According to LAK + Landauer transport, O solute at the Σ9 (221)[1-10] STGB in fcc Rh (interstitial solute, 2.31×10¹⁴ atoms/cm²) (remark: the same calculation in r2SCAN missed its lab check on pure metals' clean boundaries; may not be converged) has a RA_doped − RA_clean of 0.055 fΩ m², a resistance–area product (RA) of 0.452 fΩ m², a mean electron reflectance of 50.7 % and a Landauer–Büttiker conductance per unit area of 1.122 ×10¹⁵ S/m².
According to r2SCAN + Landauer transport, F at the [1-10]-tilt Σ3 (111) symmetric grain boundary in bcc Mo (interstitial solute, 2.91×10¹⁴ atoms/cm²) (remark: this method missed its lab check on pure metals' clean boundaries; may not be converged) has a RA_doped − RA_clean of 0.085 fΩ m², a resistance–area product (RA) of 0.870 fΩ m², a mean electron reflectance of 51.3 % and a Landauer–Büttiker conductance per unit area of 0.5896 ×10¹⁵ S/m².
At the r2SCAN + Landauer transport level, S at the Σ7 (111) twist grain boundary in fcc Cu (substituting for Cu, 0.86 solute atoms per nm²) (remark: this method missed its lab check on pure metals' clean boundaries; the solute changed the boundary's structure; may not be converged) shows a RA_doped − RA_clean of 0.066 fΩ m², a resistance–area product (RA) of 0.170 fΩ m², a mean electron reflectance of 16.0 % and a Landauer–Büttiker conductance per unit area of 0.9384 ×10¹⁵ S/m².
At the r2SCAN + Landauer transport level, Cl substituted for Ti at the (011) twin boundary in TiSi2 (C54 structure) (solute density 0.88 per nm², axis labels chosen so that a < b < c) (remark: this method missed its lab check on pure metals' clean boundaries; may not be converged) shows a RA_doped − RA_clean of 0.494 fΩ m², a resistance–area product (RA) of 1.32 fΩ m², a mean electron reflectance of 44.7 % and a Landauer–Büttiker conductance per unit area of 0.3385 ×10¹⁵ S/m².